According to r²SCAN-D4/SMD//B3LYP-D4, the oxidation of the Si-Si linkage in Si(SiH3)3-SiH3 (a molecular model of silicon) in aqueous media with H2O2 as the oxidant (multistep oxidation in 1 M etchant with 3 extra explicit solvent waters) (remark: this method missed its lab check) has a reactant-complex free energy at 25 °C, referenced to the free reactants of 30.2 kJ mol⁻¹, a free energy ΔG_int at 25 °C of the reaction intermediate prior to bond scission relative to the free reactants of 87.5 kJ mol⁻¹, a free energy of the second transition state (Si–O bond forming, Si–Si and O–O bonds breaking, hydrogen transfer) with respect to the isolated reactants at 25 °C of 84.3 kJ mol⁻¹ and a Gibbs free energy change from the separated reactants to the product complex at 25 °C of -426.2 kJ mol⁻¹.
At the PBE0-D3(BJ)/SMD//B3LYP-D4 level, the reaction WO2(OH)-OWO2OH + CH3COOH (aq, W-O cleavage, WO3 cluster model) (3 additional explicit water molecules, 1 M etchant, pathway in which the metal first binds the incoming group) (remark: this method missed its lab check; includes the metal's uptake of water; the metal may hold too few waters; forms with a further bridge, which can be much lower, were left out) shows a reactant-complex free energy at 25 °C, referenced to the free reactants of -27.1 kJ mol⁻¹, an activation free energy from the separated reactants to the first transition state (W–O bond formation) at 25 °C of 4.0 kJ mol⁻¹, a Gibbs free energy of the first intermediate (bond intact, new non-water ligand on the metal) relative to the separated reactants at 25 °C of -24.7 kJ mol⁻¹, a free energy of the hydrogen-transfer transition state TS2 with respect to the isolated reactants at 25 °C of 5.1 kJ mol⁻¹, a Gibbs free energy change at 25 °C from the separated reactants to the second intermediate, with the bond intact and a new non-water ligand on the metal center of 5.0 kJ mol⁻¹ and a Gibbs free energy change from the separated reactants to the product complex at 25 °C of 7.9 kJ mol⁻¹.